Computed values

* Mg$_{8}$Ni$_{5}$PdCu$_{2}$ (space group P2/m, monoclinic): PBEsol volume 14.2 Å³/atom
* InGa$_{3}$Sb$_{4}$ (space group Pm-3m, cubic): r2SCAN volume 24.9 Å³/atom
* TaCu$_{2}$ (space group P6/mmm, hexagonal): PBEsol volume 13.3 Å³/atom
* ScSbO$_{4}$ (space group Cmmm, orthorhombic): MACE-MPA-0 (machine-learned potential) volume 12.3 Å³/atom
* Cu$_{2}$HgSiS$_{4}$ (space group I-42m, tetragonal): PBEsol volume 18.8 Å³/atom
* TiNiAl$_{3}$ (space group Cmcm, orthorhombic): r2SCAN volume 14.4 Å³/atom
* TiVRuSn (space group F-43m): PBEsol volume 15.5 Å³/atom
* LaLu2AlO6 (space group Pmn21): PBEsol volume 13.0 Å³/atom
* Sc$_{6}$Ga$_{2}$O (space group Fm-3m, cubic): LDA volume 17.3 Å³/atom
* Ta2Cr (space group I4/mmm): PBEsol volume 15.5 Å³/atom
* Mg$_{2}$Cd$_{3}$STe$_{4}$ (space group Cm, monoclinic): PBEsol volume 31.5 Å³/atom
* YScAgCu (space group P4mm, tetragonal): r2SCAN volume 20.2 Å³/atom
* Sc4Mn4Si3Ge (space group Pm): MACE-MPA-0 (machine-learned potential) volume 16.0 Å³/atom
* β-RbCrCl$_{3}$: PBEsol (remark: not the ground state) volume 25.8 Å³/atom
* YSc8 (space group I4/mmm): PET-OMat-S (machine-learned potential) volume 25.5 Å³/atom
* Sc$_{3}$AsTe$_{2}$ (space group C2/c, monoclinic): r2SCAN volume 23.8 Å³/atom
* MnFe$_{2}$Pt$_{8}$ (space group C2/m, monoclinic): r2SCAN volume 14.8 Å³/atom
* ZrRuIr2 (space group P4/mmm): MACE-MPA-0 (machine-learned potential) volume 15.8 Å³/atom
* Hf$_{3}$C (space group P6$_{3}$22, hexagonal): rMS-RPBEl volume 18.0 Å³/atom
* Ti$_{2}$Si$_{3}$Ge (space group C2, monoclinic): PET-MAD-S 1.6 (machine-learned potential) volume 14.3 Å³/atom
* Sc$_{5}$Fe (space group P-1, triclinic): HISS volume 22.0 Å³/atom
* Pd4Pt4Si (space group Cm): PBEsol volume 14.5 Å³/atom
* NbW2Mo (space group Immm): HISS volume 16.1 Å³/atom
* TiTa$_{2}$ (space group I4/mmm, tetragonal): CHGNet 0.3.0 (machine-learned potential) volume 17.9 Å³/atom